Calculated properties

lead monoselenide (PbSe), ultrathin sheet by rSCAN (remark: doubtful) → electron affinity 2.61 eV
indium monoiodide (InI), ultrathin sheet by HSE06@PBE → electron affinity 2.56 eV
molybdic anhydride (MoO3), ultrathin sheet, both in-plane lattice constants changed by +1% by HSE06@PBE → electron affinity 6.02 eV
InGaS2, sheet, on the lattice of InGaSe2 by PBE+SOC (remark: doubtful) → electron affinity 4.79 eV
ordered GaSe0.25S0.75, ultrathin sheet by DFT (LDA) (remark: doubtful) → electron affinity 4.02 eV
zinc(II) chloride (ZnCl2), ultrathin sheet by HSE06@PBE → electron affinity 2.77 eV
LiBr, sheet by PBEsol+SOC → electron affinity 2.01 eV
ordered In0.5Ga0.5Se, ultrathin sheet, uniaxial ΔL/L_0 = +0.8% along the in-plane direction orthogonal to a shortest lattice vector by DFT (LDA) (remark: doubtful) → electron affinity 4.85 eV